Computed values

Q: What does ωB97M-V/SMD//B3LYP-D4 give for the aqueous cleavage of the Si-Ge bond of SiHF2-GeH3 (a cluster model of SiGe) by water (3 further explicit waters, in pure water, associative path) (remark: this method missed its lab check; ωB97M-V's barriers for Ge and SiGe are far above those from measured etch rates)?
A: The ΔE‡_elec(gas) contribution to ΔG‡ (25 °C) is 131.9 kJ mol⁻¹, the implicit solvation contribution to the free energy barrier at 25 °C is -105.2 kJ mol⁻¹, the vibrational zero-point term in the activation Gibbs energy at T = 25 °C is -1.5 kJ mol⁻¹, the thermal enthalpy part of the Gibbs energy barrier at 25 °C is 1.9 kJ mol⁻¹ and the entropy term (-TΔS) of the free energy barrier at 25 °C is 36.0 kJ mol⁻¹.

Task: estimate the rev-vdW-DF2 result for a single Ag adatom on 4H-SiC(0001), with one H on each top Si atom (before reaction with the surface) (remark: the same calculation in r2SCAN+rVV10 missed its lab check).
Answer: adatom binding energy E_b, free-atom reference (positive = bound) 0.25 eV

Q: What does HSE06 on r2SCAN geometries give for an O atom (bonded to 4 In; 3.52 Å from the defect) at interstitial H (charge +1; as a hydroxyl; nearest metals Zn at 2.4 Å, Zn at 2.4 Å, In at 2.7 Å, In at 2.7 Å and In at 2.7 Å) in low-density non-crystalline InGaZnO4 (mass density 5.24 g/cm³) (remark: such values missed their lab check; a learned potential made the glass; the sign means little, as η is near 1)?
A: The C_Q(¹⁷O) is 1.69 MHz.

Task: estimate the transition-state theory on CCSD(T)//PBE0-D3(BJ) result for the gas-phase reaction Sr(NMe2)2 → SrH(NMe2) + MeN=CH2 (remark: not checked against measurements; the saddle lies below the separated products).
Answer: log10 k_uni (s⁻¹) in the high-pressure limit at 200 °C 1.1, log10 k_uni (s⁻¹) in the high-pressure limit at 300 °C 4.3 and log10 k_uni (s⁻¹) in the high-pressure limit at 400 °C 6.5

Q: What does transition-state theory on optB88-vdW//r2SCAN+rVV10 give for (dimethylamino)trimethylsilane adsorbed on clean Cu(110) (1.08 nm² surface unit cell) (remark: not checked against measurements)?
A: The activation energy of non-dissociative desorption at 250 °C (Arrhenius) is 0.97 eV, the log10 of the rate coefficient for molecular desorption in s⁻¹ at 150 °C is 6.5, the log10 of the rate coefficient for molecular desorption in s⁻¹ at 250 °C is 8.8, the log10 of the rate coefficient for molecular desorption in s⁻¹ at 350 °C is 10.2 and the log10 of the rate coefficient for molecular desorption in s⁻¹ at 450 °C is 11.3.

Task: estimate the ωB97M-V/SMD//B3LYP-D4 with no outer waters result for aqueous-phase [Ni(CH2N5)2(H2O)4] (octahedral, triplet, ligand bound by 2 ring N; ligand, in any protonation state: 5-aminotetrazolate).
Answer: lowest Wiberg bond order from Ni to the ligand's ring N 0.23, highest Wiberg bond order from Ni to the ligand's ring N 0.25, lowest Ni–OH2 Wiberg bond index 0.14 and max Wiberg BO for Ni–aqua bonds 0.15

Task: estimate the r2SCAN+rVV10 result for one CO molecule in amorphous Si4O5N2 (at one cell's bottleneck, in a ring of 6 Si, 3 N and 3 O atoms, centred 2.05 Å from the nearest atom of the undisturbed glass, closest contact O to O 2.47 Å) (remark: a learned potential made the glass; for the intact gas, which may also react with the glass).
Answer: hop distance over the barrier 4.1 angstrom, largest net host-atom displacement for the hop across the barrier 0.6 angstrom, single-hop migration barrier from the shallower site (coarser settings) 0.11 eV and diffusion barrier of that individual hop from its more stable site, with coarser settings 1.18 eV

Q: What does PBE0-D3(BJ)/SMD//B3LYP-D4 with 12 explicit outer waters give for the equilibrium in water between reactants [AsO2(HO2)(OH)]⁻ + H2O2 and products [AsO2(HO2)2]⁻ + H2O (ligand, in any protonation state: peroxide) (remark: not checked against measurements, and ωB97M-V/SMD's mean absolute error on binding constants is 1.8 log units)?
A: The decadic logarithm of K_eq at 25 °C is -2.4.

Q: What does r2SCAN-D4//ωB97X-D3(BJ) give for the gas-phase dissociative electron attachment e⁻ + SnMe3(OiPr) → SnMe3 + OiPr⁻ (remark: not checked against measurements)?
A: The minimum energy thermochemically required for the reaction at 0 K is 1.67 eV.

Task: estimate the r2SCAN+rVV10 result for the reaction O-H* + RuCp2 → O-Ru(C5H5)* + CpH (RuCp2 = bis(cyclopentadienyl)ruthenium) at a full inhibitor layer of butylphosphonic acid (bound by BuPO3H2 + OH* → PC4H10O3* + H2O; 0.7 per nm²) on methyl-terminated amorphous SiO2 with residual OH (2.8 Si-CH3 and 1.4 OH per nm²), a model of SiOCH (1.45 nm² surface unit cell) (remark: not checked against measurements; one patch of a glass that a learned potential made; the slab may have a lower form).
Answer: transition-state energy relative to the separated reactants 1.81 eV, activation barrier from the adsorbed state 2.57 eV, ΔE‡ shift of the TS level by the inhibitor (inhibited − uninhibited, best site on each) 0.46 eV, reaction energy from the separated reactants to the adsorbed products 1.03 eV and overall reaction energy, separated reactants to separated products 2.62 eV

Task: estimate the r2SCAN result for the Σ3 ATGB with boundary planes (11-1) and (-1-15) and tilt axis [1-10] in cubic rock-salt ZrN (remark: not checked against measurements; a lower structure may exist).
Answer: W_sep 2.79 J/m^2

Task: estimate the PBE0-D3(BJ)/SMD//B3LYP-D4 result for the aqueous cleavage of the Si-O bond of Si(CH2NH2)(OH)2-OSiH3 (a cluster model of a low-k film or a silane's monolayer) by HF with H3O⁺ (associative reaction path, 1 M etchant as a preformed complex, 3 added explicit waters) (remark: this method missed its lab check).
Answer: ΔG‡(25 °C, largest rise from reactants or any earlier minimum) 29.4 kJ mol⁻¹ and log10 of the pseudo-first-order Eyring rate constant per bond in s⁻¹ at 25 °C and 1 mol/L preassociated etchant 7.6